We ran r²SCAN on Mo4InK5O16 [C2/c] and found that its bulk modulus K is 42 GPa.
We ran HSE06+D3 on AlZnSbTe [R3m] and found that its net magnetic moment μ is 0.00 μB per atom.
We ran r²SCAN on CoNiTe4 [P2/m] and found that its ρ_calc is 7.65 g cm⁻³, its decomposition energy (negative if stable) is 59 meV per atom, its cohesive energy per atom is 3.22 eV per atom and its electronic density of states at the Fermi level N(EF) is 0.56 per eV per atom.
When PtFeB [Cmcm] is calculated with r²SCAN, the volume per atom is 10.9 Å³/atom.
When Zr4ZnN5 [P2/m] is calculated with r2SCAN-L, the net magnetic moment μ is 0.00 μB per atom.
When DyIn3O6 [Ia-3] is calculated with HSE06 (remark: 4f levels left out), the calculated energy gap is 3.17 eV.
When the (10-10) face of SnPtSr [P-62m] is calculated with PBEsol, the work function Φ is 2.60 eV.
We ran r²SCAN on HgTi2C [P-3m1] and found that its net magnetic moment μ is 0.00 μB per atom.
When the (103) face of Nb2HfC2 [Immm] is calculated with r²SCAN (remark: on (103), next to Hf and Nb), the r²SCAN co-adsorption energy of adjacent H2O fragments is -2.32 eV.
When Pd6Ca9H2 [R-3] is calculated with r²SCAN, the calculated energy gap is 0.00 eV.
We ran HSE06 on Mg7PbAg16Ge8Se32 [P-4] and found that its volume per atom is 26.4 Å³/atom.
We ran PBEsol on Ti10O19 [C2/m] and found that its volume per atom is 11.1 Å³/atom.